Simulation summary

Q: What does DFT-r2SCAN give for intermetallic MgMnCd$_2$ [No. 225]?
A: The heat of formation is -0.02 eV atom⁻¹.

Task: estimate the DFT-r2SCAN result for Li$_5$ZrN$_3$ (lithium zirconium nitride) [No. 44].
Answer: heat of formation -0.92 eV atom⁻¹

Task: estimate the r²SCAN+U result for Tl$_2$Ba$_3$Fe$_3$O$_{12}$ (thallium barium iron oxide) [No. 1].
Answer: heat of formation -1.80 eV atom⁻¹

Task: estimate the DFT-r2SCAN result for (NH4)2CsCr(O2)4 [I-42m, No. 121].
Answer: heat of formation -0.72 eV atom⁻¹

Task: estimate the r²SCAN+U result for TlFeSe$_2$O$_8$ [No. 150].
Answer: heat of formation -0.99 eV atom⁻¹

Q: What does DFT-r2SCAN give for BeHBO3 [Cc]?
A: The heat of formation is -2.35 eV atom⁻¹.

Q: What does DFT-r2SCAN give for A15 V$_3$Si [No. 223]?
A: The heat of formation is -0.51 eV atom⁻¹.
Measurements on it find a formation enthalpy of -150.7 kJ/mol, or -0.3905 eV/atom (cubic).

Q: What does DFT-PBE give for Rb$_2$Mn$_5$S$_6$ (rubidium manganese sulfide) [No. 22]?
A: The heat of formation is -0.87 eV atom⁻¹.

Q: What does DFT-r2SCAN give for Mo2CH [P63/mmc] (no spin)?
A: The heat of formation is 0.07 eV atom⁻¹.

Task: estimate the DFT-PBE result for LiScNiSi (lithium scandium nickel silicide) [No. 216].
Answer: heat of formation -0.64 eV atom⁻¹

Q: What does DFT-r2SCAN give for Th$_4$C$_3$ (thorium carbide) [No. 221]?
A: The heat of formation is -0.31 eV atom⁻¹.
As measured, ThC0.75 (alloy, Fm-3m) has a formation enthalpy of -16.6 kcal/mol (298 K, oxygen bomb calorimetry).

Q: What does DFT-r2SCAN give for Be$_2$Co$_6$TiHfB$_2$ [No. 191] (spin polarization neglected)?
A: The heat of formation is -0.32 eV atom⁻¹.

Q: What does r²SCAN+U give for RbNiF$_4$ (rubidium nickel fluoride) [No. 123]?
A: The heat of formation is -2.32 eV atom⁻¹.

Q: What does r²SCAN+rVV10 give for RbAgS (rubidium silver sulfide) [No. 62]?
A: The heat of formation is -0.77 eV atom⁻¹.

Task: estimate the r²SCAN+rVV10 result for Tl$_2$HgTe$_4$ (thallium mercury telluride) [No. 82].
Answer: heat of formation -0.13 eV atom⁻¹

Task: estimate the r²SCAN+rVV10 result for CsCuThTe$_3$ (cesium copper thorium telluride) [No. 63].
Answer: heat of formation -1.19 eV atom⁻¹

Q: What does r²SCAN+rVV10 give for NaAs2F7 [Pmmn]?
A: The heat of formation is -2.41 eV atom⁻¹.

Task: estimate the DFT-r2SCAN result for KFeGeO4 [P63].
Answer: heat of formation -1.83 eV atom⁻¹

Task: estimate the r²SCAN+rVV10 result for Cs$_3$As$_2$Cl$_9$ [No. 160].
Answer: heat of formation -1.60 eV atom⁻¹

Task: estimate the DFT-PBE result for Li$_4$As$_2$O$_7$ [No. 12].
Answer: heat of formation -1.77 eV atom⁻¹

Q: What does DFT-PBE give for VLuB4 [Cmmm]?
A: The heat of formation is -0.73 eV atom⁻¹.

Task: estimate the r²SCAN+D4 result for Hf$_3$NbTe$_2$ (hafnium niobium telluride) [No. 99].
Answer: heat of formation -0.54 eV atom⁻¹

Q: What does DFT-r2SCAN give for WBe$_2$C$_2$ (tungsten beryllium carbide) [No. 164]?
A: The heat of formation is -0.06 eV atom⁻¹.

Task: estimate the r²SCAN+rVV10 result for PbLa$_3$Se$_3$ (lead lanthanum selenide) [No. 5].
Answer: heat of formation -1.92 eV atom⁻¹

Q: What does r²SCAN+rVV10 give for intermetallic Cs$_2$KAu$_3$Bi$_2$ [No. 166]?
A: The heat of formation is -0.43 eV atom⁻¹.

Q: What does DFT-r2SCAN give for CaSbF$_7$ [No. 74]?
A: The heat of formation is -3.05 eV atom⁻¹.

Q: What does DFT-r2SCAN give for Cs$_2$LiScCl$_6$ (cesium lithium scandium chloride) [No. 225]?
A: The heat of formation is -2.39 eV atom⁻¹.

Q: What does DFT-r2SCAN give for intermetallic WRe$_2$Ni$_2$Os [No. 11]?
A: The heat of formation is -0.01 eV atom⁻¹.

Q: What does r²SCAN+rVV10 give for RbNi$_2$S$_3$ (rubidium nickel sulfide) [No. 166]?
A: The heat of formation is -0.75 eV atom⁻¹.

Q: What does DFT-r2SCAN give for TaCo$_2$B$_4$ (tantalum cobalt boride) [No. 131]?
A: The heat of formation is -0.47 eV atom⁻¹.

Task: estimate the DFT-PBE result for BaSnF6 [Fm-3m].
Answer: heat of formation -3.07 eV atom⁻¹

Q: What does DFT-r2SCAN give for InOF [Cmmm]?
A: The heat of formation is -2.23 eV atom⁻¹.